Computed values

HfTaC2 (space group R-3m, No. 166) by DFT-PBE => density of states within about 0.2 eV of the Fermi level 0.235 states/eV per atom
InGaS2 (space group P-3m1, No. 164) by PBE+D3(BJ) => calculated band gap 0.93 eV
TiCoSi (space group P-62m, No. 189), (0001) plane strained biaxially by +0.5% by DFT-PBE => calculated band gap 0.00 eV
cobalt monosilicide (space group Pmmn, No. 59) by DFT-PBEsol => magnetic moment 0.18 μB/atom
YLiOS (space group P3m1, No. 156) by DFT-r2SCAN => hole mass (harmonic mean over directions) 0.869 m_e
NiCu2 (space group I4/mmm, No. 139), (001) plane strained biaxially by +1.6% by DFT (LDA) => mean Fermi velocity 4.824 10⁵ m/s, energy relative to the unstrained cell 2.215 meV/atom, mean in-plane stress, positive in tension 2.055 GPa
Ni2GaSb (space group Pmn21), +3.6% biaxial strain in the (001) plane by DFT-PBEsol => volume 14.7 Å³/atom
CrSb (space group Cmcm) by MS2 => density of states within about 0.4 eV of the Fermi level 0.505 states/eV per atom, spin polarisation near the Fermi level 36.74 %, largest spin moment on one atom 2.991 μB [experiment: CrSb (B8_1 (NiAs type), P63/mmc): ordered moment 2.7 μB (for Cr, given as 2S, below Neel point, neutron diffraction)]
TaMoN2 (space group P-6m2, No. 187) by RPBE => density of states within about 0.2 eV of the Fermi level 0.409 states/eV per atom
rhombohedral Sb (space group R-3m), -1% uniaxial strain along [11-20] by DFT-PBEsol => lattice constant a 4.313 Å, lattice constant c 11.05 Å, density 6.862 g/cm³, mean distance to the nearest neighbour 2.913 Å, shortest distance from Sb to its first shell of neighbours 2.913 Å, longest distance from Sb to its first shell of neighbours 3.286 Å [experiment: unstrained Sb (hexagonal, R-3m): density 6.69 g/cm³ (293 K); unstrained Sb (rhombohedral, R-3m): a = 4.307, c = 11.273 Å (hexagonal axes)]
ScGaB2N4 (space group P-42m, No. 111), -0.8% uniaxial deformation along [110] by DFT-PBE => electron effective mass 1.11 m_e
PbSnGeTe4, sheet by DFT-PBEsol (remark: doubtful: the average over energy may be far from the value at the Fermi level itself, and can even change the other way) => density of states within about 0.2 eV of the Fermi level 0.514 states/eV per atom